DFT results

According to r²SCAN, vacancy-assisted Mn migration in tetragonal N3 Nb4 (I4/mmm) (occupying the Nb lattice site, associated with a missing Nb atom) (remark: not checked against measurements; activation energies built on it missed their lab check) has an activation energy for migration within the (001) plane of 3.49 eV, an upper-bound activation energy for migration in three dimensions of 4.16 eV and a highest saddle-point energy for solute jumps, relative to the most stable solute–vacancy pair of 1.17 eV.
According to RPBE on r2SCAN geometries, Mg_i migration in cubic Hf1 N1 (Fm-3m) (remark: not checked against measurements) has a migration barrier in all three dimensions of 1.60 eV and a formation energy of the highest transition state for Mg migration, referenced to bulk Mg of 11.13 eV.
At the optB86b-vdW on r2SCAN geometries level, Sb_i migration in orthorhombic Ni2 Si1 (Pnma) (short axis b, intermediate axis a, long axis c) (remark: not checked against measurements; the whole cell distorts, so it may depend on the cell's size) shows a diffusion barrier along [010] of 1.80 eV, a migration barrier in all three dimensions of 1.98 eV and a formation energy of the highest transition state for Sb migration, referenced to bulk Sb of 7.16 eV.
According to RPBE on r2SCAN geometries, Pd_i migration in tetragonal N3 Ta4 (I4/mmm) (vacancy-ordered rock-salt structure) (remark: not checked against measurements) has an activation energy for migration within the (001) plane of 3.94 eV, an upper-bound activation energy for migration in three dimensions of 4.26 eV and a formation energy of the highest transition state for Pd migration, referenced to bulk Pd of 8.49 eV.
According to r²SCAN, vacancy-assisted Ga migration in cubic Al1 Sc1 (Pm-3m) (initial configuration Ga on Sc site plus V(Sc), ground-state pair has Ga shifted to the Al site) (remark: not checked against measurements; the whole cell distorts, so it may depend on the cell's size; an upper bound; activation energies built on it missed their lab check) has a migration barrier in all three dimensions of 1.36 eV and a highest saddle-point energy for solute jumps, relative to the most stable solute–vacancy pair of 1.13 eV.
At the HSE level, Ge-vacancy-assisted migration of Ge-site Sn in argutite (GeO2) (path: the lowest for long-range travel along one line, charge -4) (remark: not checked against measurements) shows a migration energy ΔE_m of 3.06 eV.
At the r²SCAN level, W_i migration in tetragonal O4 Si1 Zr1 (I41/amd) (path: the lowest for long-range travel along one line, charge +2) (remark: a change of spin could lower the barrier; not checked against measurements) shows a migration energy ΔE_m of 1.13 eV and a migration volume (positive if pressure raises the barrier) of 3.3 Å3.
According to PBEsol on r2SCAN geometries, Sb migration by the interstitial mechanism in ZrC (Fm-3m) (remark: not checked against measurements) has a migration barrier in all three dimensions of 4.47 eV, a formation energy of the highest transition state for Sb migration, referenced to bulk Sb of 12.70 eV, an E_int − E_min, with E_int for the true interstitial and E_min for the lowest-energy form, on a host site of 3.01 eV and an interstitial migration energy E_m along a path that never takes a substitutional site of 1.45 eV.
At the PBEsol on r2SCAN geometries level, vacancy-assisted Ir migration in tetragonal C1 N1 Ti2 (I41/amd) (ordered alloy, substitutional on the Ti site, paired with a Ti vacancy) (remark: not checked against measurements; activation energies built on it missed their lab check) shows a migration barrier in all three dimensions of 4.28 eV and a highest saddle-point energy for solute jumps, relative to the most stable solute–vacancy pair of 2.96 eV.
According to HSE, O-vacancy-assisted migration of O-site Cl in wurtzite BeO (P63mc) (path: the lowest for long-range travel within one plane, charge +1) (remark: not checked against measurements) has a migration energy ΔE_m of 5.12 eV.
At the r²SCAN level, Be migration by the interstitial mechanism in V2AlC (P63/mmc) (remark: not checked against measurements) shows an activation energy for migration within the (001) plane of 1.04 eV, an upper-bound activation energy for migration in three dimensions of 3.51 eV and a formation energy of the highest transition state for Be migration, referenced to bulk Be of 2.95 eV.
At the optB86b-vdW on r2SCAN geometries level, vacancy-assisted vanadium migration in tetragonal Ir1 O2 (P42/mnm) (occupying the Ir lattice site, associated with a missing Ir atom) (remark: not checked against measurements; activation energies built on it missed their lab check) shows a migration barrier in all three dimensions of 4.84 eV and a highest saddle-point energy for solute jumps, relative to the most stable solute–vacancy pair of 3.61 eV.